formula & theory & remark & ΔE of reaction with adsorbates at infinite separation [eV] \\
\hline
reaction MoH2Cp2* → MoH2(Cp)* + (Cp)* on Mo(110) & rev-vdW-DF2 & this method puts whole depositions too far uphill; an adsorbate's ring lies on the surface, and has nearly left its metal & -0.31 \\